SiH3 adsorbed on Rh(211) precovered with 1.7 acac per nm², 1.78 nm² cell, acac: acetylacetonate by rev-vdW-DF2 (remark: this method missed its lab check on clean surfaces; an adsorbed state may be short-lived) → E_form using SiH4 gas and H2 gas as references -2.39 eV
substitutional indium (In_Si) near the interface in an amorphous SiO2-on-InGaZnO4 stack, both layers amorphous, site in the amorphous SiO2 film, 5.5 Å off interface 1, CN = 4 (O) by HSE06 hybrid DFT (remark: one site in one model) → net magnetic moment (spin only) in charge state +1 0.00 Bohr magnetons, shortest interatomic distance from the In atom to a bonded neighbour, O, charge state +1 1.882 Å, q_IAO(In), charge state +1 1.45 e
Ge, sulfur-silicon pair (S_Ge–Si_Ge), at the measured lattice, charge +1, spin 1/2, about Cs symmetry, nucleus: Si with 1 S at 2.26 Å and 3 Ge at 2.39 to 2.43 Å, part of the defect, 4.2 Å from the atom with the most spin by r²SCAN on HSE06 geometries → site spin magnetisation (Voronoi-cell integration) 0.015 electrons
Al (Fm-3m, cubic), Ti-F pair (Ti on Al's site and F off-centre on a vacant Al site), 108-atom host supercell by RPBE on rescaled r²SCAN geometries (remark: not checked against measurements; may include binding to the vacancy beside F; the interaction reaches far, so further shells and periodic images may matter; may not be converged with the k-mesh; only an order of magnitude, with no vibrational entropy) → log₁₀ K_pair at 100 °C (dilute-limit equilibrium ratio of pair concentration to the product of isolated-solute concentrations, all per host atom) 2.0, log₁₀ K_pair at 400 °C (dilute-limit equilibrium ratio of pair concentration to the product of isolated-solute concentrations, all per host atom) 1.6
InGaZnO4 (P2/m), N on O's site next to a vacancy of Zn, with its cations ordered, on the O site with 3 In + 1 Zn neighbours at a mean 2.12 Å, and after taking an electron on the O site with 2 Ga + 2 Zn neighbours at a mean 1.99 Å, net spin 0 μB at charge +3 and 1 μB at charge +2 by HISS (remark: it has rearranged away from the named sites; the same atoms are lower as another defect; an unsure charge correction; this method missed its lab check) → (3+/2+) CTL above the VBM 2.16 eV, (3+/2+) CTL below the CBM 1.88 eV
Ru(CO)5 on O/Ru(0001) at an O precoverage of 5.0 atoms/nm², surface cell area 1.59 nm² by rev-vdW-DF2 (remark: a ligand is bound by another atom than usual; an adsorbed state may be short-lived) → net QTAIM charge on the adsorbate -1.18 e, Δφ on adsorption 0.22 eV, wavenumber of the stiffest harmonic adsorbate mode 2028 1/cm
heavily doped SiGe (F-43m) with 3.12% substitution of Si by O ([O] = 7.3×10²⁰ cm⁻³), chemically ordered alloy, ordered neutral dopants, lattice constants fixed at pristine r2SCAN values, dopant site symmetry 3m, SOC neglected by r2SCAN meta-GGA (remark: not checked against measurements; another form is close in energy, and other methods may prefer it; one dopant per cell can't show mixed charge states) → free-carrier-to-dopant ratio n_free/N_dop (carriers in host bands) 0.00
a-InZnO (In:Zn = 2:1), O atom (bonded to 4 Zn; 2.84 Å from the defect) at an O vacancy holding one H (charge +1; as H on metal; the missing O was bonded to 3 In and 1 Zn; nearest metals In at 2.0 Å, Zn at 2.2 Å, In at 2.2 Å, In at 2.7 Å and Zn at 3.3 Å) by HSE06 on r²SCAN geometries (remark: such values missed their lab check; a learned potential made the glass) → electric quadrupole coupling constant C_Q of the O-17 nucleus 2.46 MHz
hexagonal La2O3 (P-3m1), F on O's site, on the O site with 6 La neighbours at a mean 2.73 Å, net spin 1 μB at charge 0 and 0 μB at charge -1, in a metastable form at charge -1 by HISS → ΔQ (0/-1) 2.36 amu^½ Å, largest shift in atomic position between the relaxed 0 and -1 charge states 0.08 Å
Hf at the coincidence-site interface formed by Ru(0001) and low (α) quartz SiO2(0001) with O termination, areal solute density 1/0.82 nm⁻², commensurate 13:4 surface cells, θ = 13.9°, ε(SiO2) = -0.9%, -0.9% by DFT (PBEsol) (remark: not checked against measurements; an idealized interface, with no sites tried inside the SiO2) → impurity segregation energy from substitutional solution in bulk ruthenium, energetically most favourable site (negative if bound) -3.75 eV
interstitial In in amorphous Zr2Al2O7, lowest-energy site per supercell, averaged over supercells by r²SCAN+rVV10 on r²SCAN geometries (remark: not checked against measurements; a learned potential made the glass) → (3+/+) CTL above the VBM 2.48 eV
amorphous SiBCN (hydrogen content 8 at.%, cell composition Si28B24N54C8H10), reaction B-N + HBr → B-Br + H-N of one molecule with one B-N bond, attack at B 3-fold coordinated by N, leaving N 3-fold coordinated by B at 96° and 118° to the reacting bond, one 1.47 Å bond chosen for low product energy by rev-vdW-DF2 on r²SCAN+rVV10 geometries (remark: not checked against measurements; the glass is a bond-switching model; this glass's gap and easiest reactions may be those of defects) → energy of the pre-reaction complex relative to the gas-phase molecule and the bare glass -0.35 eV
HfO2 (Pca21), La on Hf's site next to interstitial H, charge +1, spin 1/2, about C1 symmetry, nucleus: Hf with 7 O at 2.02 to 2.29 Å, 2.09 Å from the atom with the most spin by PBEsol on HSE06 geometries (remark: a lower, rearranged state exists; the electron may be partly the host's own; the isotropic part lacks core polarization) → isotropic hyperfine coupling constant of ¹⁷⁷Hf -16.9 MHz, axial part (A∥ − A_iso)/2 of the ¹⁷⁷Hf hyperfine tensor -0.80 MHz
the reactant complex of the gas-phase ligand exchange RhF6 + Ga(CH3)3 → Rh(CH3)F5 + Ga(CH3)2F, quartet by ωB97X-D3(BJ) → Ga–F distance (bond formed in the reaction) 2.04 Å, gallium-fluorine bond order from Mayer analysis for the bond that the reaction forms 0.33
ordered Hf0.5Zr0.5O2 (Pc, monoclinic), gallium-lanthanum pair (Ga_Hf–La_Hf), polar orthorhombic phase, Hf and Zr in alternate (001) planes, charge -1, spin 1/2, about C1 symmetry, nucleus: Zr with 7 O at 2.05 to 2.24 Å, 2.24 Å from the atom with the most spin by HSE06 hybrid DFT (remark: this charge is never the stable one; the isotropic part is numerically unsure by about 3 MHz; the isotropic part lacks core polarization) → zirconium-91 principal hyperfine coupling (smallest in magnitude) 13.0 MHz, ⁹¹Zr principal hyperfine coupling constant of intermediate magnitude 13.7 MHz, A(⁹¹Zr) principal value (largest in magnitude) 15.0 MHz
the reaction Ir(CH2CHCH2)* → Ir* + CH2CHCH2* on Si-terminated IrSi(011) (axes b < a < c) precovered with 15.3 Si per nm², 1.57 nm² cell by harmonic transition-state theory on optB88-vdW//rev-vdW-DF2 (remark: the same calculation in rev-vdW-DF2 missed its lab check on clean surfaces' barriers; the surface itself rearranges; an adsorbed state may be short-lived; the layer is metastable; no saddle was found on the path) → log10 of the rate constant of the forward reaction in s⁻¹ at 200 °C 9.3, log10 of the rate constant of the forward reaction in s⁻¹ at 300 °C 10.3, log10 of the rate constant of the forward reaction in s⁻¹ at 400 °C 11.0, 300 °C reverse rate constant per site at unit coverages, log10(k/s⁻¹) 12.5
TiN(111), with a full layer of O in the places of the next N, and H on one O in three, reaction O-H* + WF6 → O-WF5* + HF (first ligand exchange), 0.93 nm² cell by transition-state theory on rev-vdW-DF2//r²SCAN+rVV10 (remark: r2SCAN+rVV10 missed its lab check on barriers) → log10 of the reaction rate per free site in s⁻¹ from the gas at 1 Torr and 100 °C 0.7, log10 of the reaction rate per free site in s⁻¹ from the gas at 1 Torr and 200 °C 0.9, log10 of the reaction rate per free site in s⁻¹ from the gas at 1 Torr and 300 °C 1.0, log10 of the reaction rate per free site in s⁻¹ from the gas at 1 Torr and 400 °C 1.1, log10 k_ads→TS (k in s⁻¹) at 100 °C 1.4, log10 k_ads→TS (k in s⁻¹) at 200 °C 3.6
InN (hexagonal, P63mc) with 6.25% Sn occupancy on the In site (2.0×10²¹ cm⁻³), periodic neutral impurities, r2SCAN lattice of the undoped host, spin-orbit coupling neglected by TASK on r²SCAN geometries (remark: not checked against measurements) → VBM shift upon doping, with host-core alignment -0.061 eV, Bloch spectral weight of the VB edge 90 %, tin character of the valence band edge 0.3 %, CBM energy of the doped crystal relative to the pristine CBM, after alignment at the host cores -0.250 eV, spectral weight retained by the conduction band edge 97 %, Sn-projected weight of the conduction-band edge 4.5 %
bare Cu(111), C atom (bonded to 3 H and O; one of 4 alike) of intact adsorbed Sn(OMe)4, coverage 1.14 per nm² by r²SCAN ΔSCF on r²SCAN+rVV10 geometries (remark: not checked against measurements; partly dissociated, with a bond stretched by over 18%; the hole is probably overscreened in this small cell; a charge-transfer final state, so the main line may lie higher) → core-level C 1s binding-energy shift (relative to C bonded to 3 H and O in gaseous Sn(OMe)4, after adding the adsorbate-free surface's work function) -0.94 eV, final-state (screening) part of the C 1s shift (relative to C bonded to 3 H and O in gaseous Sn(OMe)4, after adding the adsorbate-free surface's work function) -1.44 eV
4H-SiC, vanadium at the silicon position paired with a silicon vacancy defect, 4H polytype, charge -1, spin 1, on the hexagonal site of Si and the quasi-cubic site of Si, about Cs symmetry, nucleus: C with 3 Si at 1.84 Å, with the most spin by HSE06 hybrid DFT → ¹³C Fermi contact term a 66.8 MHz, ¹³C anisotropic hyperfine parameter b (A∥ = a + 2b) 26.4 MHz, site spin magnetisation (Voronoi-cell integration) 0.605 electrons, s-orbital spin population in the atom's PAW sphere 0.029 electrons, p-projected spin magnetization within the atom's PAW sphere 0.301 electrons
electron-impact fragmentation of Cr(CO)5(PF3) gas into the positive ion Cr(CO)5⁺ and the negative ion PF3⁻ by PBE0-D3(BJ)//ωB97X-D3(BJ) (remark: not checked against measurements; the double hybrid and the other functionals disagree; a ground state's spin is unsure) → thermodynamic energy threshold E_thr at 0 K 9.98 eV
amorphous SiO2 slab bearing 1.4 free OH groups per square nanometer, one impact of a neutral 25 eV Cl atom, 0 K slab, normal-incidence trajectory whose line lies 0.34 Å from O 0.6 Å under the top and 1.46 Å from Si 1.2 Å under the top by r²SCAN molecular dynamics (remark: the slab is thin for this impact; one trajectory, not a mean; a learned potential made the glass) → end-of-run kinetic energy of the non-escaping atoms at t = 279 fs 5.90 eV, increase in potential energy at the end of the 279 fs run 9.42 eV, energy extracted by the damping forces emulating the rest of the solid over the whole 279 fs run 5.22 eV
BaZrO3 (perovskite, 8 f.u.) with In-for-Zr substitution (×2) and O vacancy (×1), lowest-energy supercell configuration found, free of stress, orthorhombic Pmm2, pseudocubic cell edges a ≤ b ≤ c by r²SCAN+rVV10 (remark: this method missed its lab check; the cell is polar, so this may be a frozen ferroelectric's response; its symmetry isn't settled) → soft phonon frequency for polarization along a 117 1/cm, frequency of the soft mode polarized along b 20 1/cm, soft phonon frequency for polarization along c 101 1/cm, soft-mode fraction of the ionic dielectric constant along a 0.23, fractional soft-mode contribution to ε_ion along b 0.29, soft-mode fraction of the ionic dielectric constant along c 0.37
GaN, germanium-fluorine pair (Ge_Ga–F_i), charge +1, spin 1/2, about C1 symmetry, nucleus: Ga with 4 N at 1.94 to 2.00 Å, 1.94 Å from the atom with the most spin by HSE06 hybrid DFT (remark: this charge is never the stable one; the isotropic part lacks core polarization) → isotropic hyperfine parameter a(⁶⁹Ga) -76.5 MHz, axial hyperfine coupling constant b of ⁶⁹Ga (with A∥ = a + 2b) -1.84 MHz